compound & case & functional & remark & result \\
\hline
decomposition of surface-bound SiOH to surface-bound OH and silicon adatom on Mo(110) & - & rev-vdW-DF2 & - & O-Si bond length in the transition state (breaking bond) 2.38 angstrom; magnitude of the TS imaginary frequency with the slab atoms held fixed 139 cm⁻¹; net QTAIM charge on the adsorbate in the transition state -0.62 e; ΔZPE‡ (forward) -0.02 eV \\
SiClOH* dissociation to OH* + SiCl* on Si-terminated MoSi₂(112) (tetragonal phase) & - & rev-vdW-DF2 & the surface itself rearranges & O-Si bond length in the transition state (breaking bond) 2.47 angstrom; magnitude of the TS imaginary frequency with the slab atoms held fixed 48 cm⁻¹; net QTAIM charge on the adsorbate in the transition state -0.85 e; ΔZPE‡ (forward) -0.02 eV \\
the reaction SiH3OCH(CH2N(CH3)2)(CH3)* → dmap* + SiH3* on Ni/Si-terminated NiSi(010) (axes b < a < c) & dmap: 1-dimethylamino-2-propoxide & rev-vdW-DF2 & the saddle has no imaginary mode on a rigid slab; the barrier may be too low, as DFT didn't follow the whole path; it probably has a faster way to split & O-Si bond length in the transition state (breaking bond) 2.20 angstrom; net QTAIM charge on the adsorbate in the transition state -0.65 e; ΔZPE‡ (forward) 0.03 eV \\